Crystal, System, Method, Remark, Result
near-interface oxygen vacancy in the a-Al2O3/SnO(001) stack, "2.7 Å into the amorphous Al2O3 from interface 1, total charge +1, reaction: H in the O vacancy → the vacancy + H on a nearby anion", HSE06+D3(BJ) + transition-state theory with a kT/h prefactor, one path at one site in one model; an end point may not be fully relaxed; not checked against measurements, "log10(k_forward [s⁻¹]), ZPE included, at 125 °C -14.4; log10(k_forward [s⁻¹]), ZPE included, at 400 °C -3.0"
bixbyite In2O3, "complex formed by a C dopant on an O site and a Ge dopant on an In site, lowest-energy configuration for each charge state", DD-r2SCAN, not checked against measurements, "lowest principal value of the defect elastic dipole, q = +3, Fermi energy at the valence-band maximum (expansion positive) 0.0 eV; intermediate principal component of the defect elastic dipole in charge state +3, Fermi energy at the valence-band maximum, positive for a defect that expands the host 13.2 eV; largest eigenvalue of the defect force-dipole tensor at charge +3, with the Fermi level at the valence band edge (positive when the defect expands the lattice) 19.5 eV"
reaction Pt(CH3)3(Cp)* → Pt(CH3)3* + (Cp)* on Si-terminated PtSi(011) (axes b < a < c) precovered with 3.8 N(CH3)2 per nm², supercell area of 1.58 nm², harmonic transition-state theory on RPBE//rev-vdW-DF2, "DFT didn't follow the whole path; may be too fast, as any rise to the separated fragments isn't counted", log10 of the unblocked reaction probability per gas-surface encounter at 300 °C (no blocking by the layer) -30.1
α-cristobalite SiO2(101) with 4.9 single silanols per nm², "reaction O-Si(NMe2)3* + NH3 → O-Si(NH2)(NMe2)2* + HNMe2 (co-reactant's ligand exchange; following O-H* + Si(NMe2)4 → O-Si(NMe2)3* + HNMe2; the grafted Si is bonded to one O of the surface), 1.63 nm² cell", transition-state theory on rev-vdW-DF2//r2SCAN+rVV10, r2SCAN+rVV10 missed its lab check on barriers; a higher saddle may lie on the way, log10(k/s⁻¹) from the adsorbed state at 300 °C -2.5; log10(k/s⁻¹) from the adsorbed state at 400 °C -0.6